Calculated properties

When the reaction Ru(C6H6)(chd)* → Ru(chd)* + C6H6* on Al-terminated RuAl(100) precovered with 1.2 chd per nm² (1.61 nm² cell, chd: 1,3-cyclohexadiene) is calculated with rev-vdW-DF2 (remark: DFT didn't follow the whole path), the Ru-C bond length in the transition state (breaking bond) is 3.31 Å, the abs(ν$_{imag}$) at the TS, rigid slab is 31 cm-1, the net Bader charge of the adsorbate at the transition state is -1.76 e and the ZPE correction to E$_{a}$,fwd is -0.08 eV.

We ran DD-PBE0 on HSE06 geometries on a pair made of a Hf atom occupying an Al lattice site and a Zn atom occupying an Al lattice site in α-Al$_{2}$O$_{3}$ (R$\bar{3}$c) (charge -1, spin 1/2, about C1 symmetry, nucleus: O with 3 Al at 1.82 to 1.94 Å and 1 Hf at 2.08 Å, 2.08 Å from the atom with the most spin) and found that its ¹⁷O hyperfine coupling (A$_{xx}$ + A$_{yy}$ + A$_{zz}$)/3 is 2.54 MHz, its anisotropic part b of the ¹⁷O hyperfine interaction (A∥ = a$_{iso}$ + 2b) is -5.49 MHz, its C$_{Q}$(¹⁷O) is -2.64 MHz and its Voronoi atomic spin population ρ is 0.069 electrons.